## tetragonal MgZrRh [P4/nmm], (100) surface, 9.7 Å thick layer
PBEsol results
specific surface energy: 1.92 J/m^2

## cubic BaPdP [P213], neutral carbon interstitial defect (C_{i}), supercell of 24 atoms
r2SCAN results
N(E) within ~0.4 eV of E_F: 0.422 states/eV per atom

## hexagonal CrRh2 [P63/mmc], (0001) surface, 12.7 Å thick layer
SCAN+rVV10 results
remark: doubtful: it includes the strain energy of another functional's geometry
specific surface energy: 1.79 J/m^2

## monoclinic Pt2Ag [P2/m]
PBEsol results
calculated E_gap: 0.00 eV

## orthorhombic FeIr3Zn2 [Cmmm], (010) surface, 12.7 Å thick layer
r2SCAN results
N(E) within ~0.2 eV of E_F: 0.606 states/eV per atom
spin polarization ratio near the Fermi energy: -7.77 %
maximum site-projected spin moment: 3.393 Bohr magnetons

## WRuCoSi3 [Pmm2]
PBEsol+DMFT results
max. long-lived d moment (PM state): 0.060 Bohr magnetons
largest instantaneous d-electron local moment: 1.427 Bohr magnetons
quasiparticle mass enhancement: 1.068

## rhombohedral Co8Ge5Si3 [R3]
LDA results
N(E) within ~0.4 eV of E_F: 0.559 states/eV per atom

## PtSbAs [P213]
PET-MAD-S 1.6 (machine-learned potential) results
B_0: 112 GPa

## LiH2N, neutral hydrogen-site vacancy (VH) in a sheet, supercell of 48 atoms
LDA results
electron affinity χ: 4.34 eV

## rhombohedral RbNa2AsCl6 [R-3]
SevenNet-l3i5+D3(BJ) (machine-learned potential) results
stiffness matrix element C44: 5.80 GPa
highest Gamma-point phonon wavenumber of the calculated cell: 260.7 cm^-1
VRH Poisson's ratio: 0.282
longitudinal wave velocity of the polycrystalline aggregate: 3.206 km s⁻¹
isotropic aggregate V_S: 1.766 km s⁻¹
Debye temperature derived from elastic moduli: 188.4 K

## monoclinic HgZn2CdS4 [Pm]
Stillinger-Weber (force field) results
B_0: 83 GPa

## monoclinic In2Ga2Te3S3 [Cm]
r2SCAN results
orientationally averaged effective hole mass (harmonic average): 0.449 mₑ
median optical transition energy: 4.617 eV